Computed values

## Cs2AgCeCl6 [Fm-3m]
r²SCAN+U shifted to the HSE06 gap results
direct absorption edge (α = 10 μm⁻¹): 6.14 eV
linear absorption coefficient (direct transitions, 589 nm): 0.00 per μm
limiting efficiency of a 0.5-micrometre-thick solar cell based on the direct absorption spectrum: 0.0 %

## Rb4Mn3SnCl12 [Im-3m]
r²SCAN+U+rVV10 shifted to the HSE06 gap results
direct absorption edge (α = 10 μm⁻¹): 4.34 eV
linear absorption coefficient (direct transitions, 589 nm): 0.00 per μm
limiting efficiency of a 0.5-micrometre-thick solar cell based on the direct absorption spectrum: 0.2 %

## La8InAl7O24 [Pm-3m]
r²SCAN shifted to the HSE06 gap results
direct absorption edge (α = 10 μm⁻¹): 5.66 eV
linear absorption coefficient (direct transitions, 589 nm): 0.00 per μm
limiting efficiency of a 0.5-micrometre-thick solar cell based on the direct absorption spectrum: 0.0 %

## ScCrO3 [P213]
r²SCAN+U shifted to the HSE06 gap results
direct absorption edge (α = 10 μm⁻¹): 4.98 eV
linear absorption coefficient (direct transitions, 589 nm): 0.00 per μm
limiting efficiency of a 0.5-micrometre-thick solar cell based on the direct absorption spectrum: 0.0 %

## Fr2HoAgF6 [Fm-3m]
r²SCAN shifted to the HSE06 gap results
direct absorption edge (α = 10 μm⁻¹): 7.97 eV
linear absorption coefficient (direct transitions, 589 nm): 0.00 per μm
limiting efficiency of a 0.5-micrometre-thick solar cell based on the direct absorption spectrum: 0.0 %

## Rb3SbS3 [P213]
r²SCAN+rVV10 shifted to the HSE06 gap results
direct absorption edge (α = 10 μm⁻¹): 3.67 eV
linear absorption coefficient (direct transitions, 589 nm): 0.00 per μm
limiting efficiency of a 0.5-micrometre-thick solar cell based on the direct absorption spectrum: 0.6 %

## Fr2NaLuCl6 [Fm-3m]
r²SCAN+rVV10 shifted to the HSE06 gap results
direct absorption edge (α = 10 μm⁻¹): 6.95 eV
linear absorption coefficient (direct transitions, 589 nm): 0.00 per μm
limiting efficiency of a 0.5-micrometre-thick solar cell based on the direct absorption spectrum: 0.0 %

## Rb2KRhF6 [Fm-3m]
r²SCAN shifted to the HSE06 gap results
direct absorption edge (α = 10 μm⁻¹): 8.25 eV
linear absorption coefficient (direct transitions, 589 nm): 0.00 per μm
limiting efficiency of a 0.5-micrometre-thick solar cell based on the direct absorption spectrum: 0.0 %

## Rb3TeF [Pm-3m]
r²SCAN+rVV10 shifted to the HSE06 gap results
direct absorption edge (α = 10 μm⁻¹): 3.76 eV
linear absorption coefficient (direct transitions, 589 nm): 0.00 per μm
limiting efficiency of a 0.5-micrometre-thick solar cell based on the direct absorption spectrum: 2.9 %

## Ra2PbHfO6 [Fm-3m]
r²SCAN shifted to the HSE06 gap results
direct absorption edge (α = 10 μm⁻¹): 4.27 eV
linear absorption coefficient (direct transitions, 589 nm): 0.00 per μm
limiting efficiency of a 0.5-micrometre-thick solar cell based on the direct absorption spectrum: 0.4 %

## Na6O(AsO4)I [F-43m]
r²SCAN shifted to the HSE06 gap results
direct absorption edge (α = 10 μm⁻¹): 5.96 eV
linear absorption coefficient (direct transitions, 589 nm): 0.00 per μm
limiting efficiency of a 0.5-micrometre-thick solar cell based on the direct absorption spectrum: 0.5 %

## Li6O(PO4)Br [F-43m]
r²SCAN shifted to the HSE06 gap results
direct absorption edge (α = 10 μm⁻¹): 8.05 eV
linear absorption coefficient (direct transitions, 589 nm): 0.00 per μm
limiting efficiency of a 0.5-micrometre-thick solar cell based on the direct absorption spectrum: 0.0 %

## K2TbIO6 [Fm-3m]
r²SCAN shifted to the HSE06 gap results
direct absorption edge (α = 10 μm⁻¹): 5.72 eV
linear absorption coefficient (direct transitions, 589 nm): 0.00 per μm
limiting efficiency of a 0.5-micrometre-thick solar cell based on the direct absorption spectrum: 0.0 %

## BaSiF6 [Fm-3m]
r²SCAN shifted to the HSE06 gap results
direct absorption edge (α = 10 μm⁻¹): 10.43 eV
linear absorption coefficient (direct transitions, 589 nm): 0.00 per μm
limiting efficiency of a 0.5-micrometre-thick solar cell based on the direct absorption spectrum: 0.0 %

## β-MnS
r²SCAN shifted to the HSE06 gap results
direct absorption edge (α = 10 μm⁻¹): 3.98 eV
linear absorption coefficient (direct transitions, 589 nm): 0.00 per μm
limiting efficiency of a 0.5-micrometre-thick solar cell based on the direct absorption spectrum: 0.7 %

## In2(BF4)F [Cm]
r²SCAN+rVV10 shifted to the HSE06 gap results
direct absorption edge (α = 10 μm⁻¹): 1.51 eV
limiting efficiency of a 0.5-micrometre-thick solar cell based on the direct absorption spectrum: 32.1 %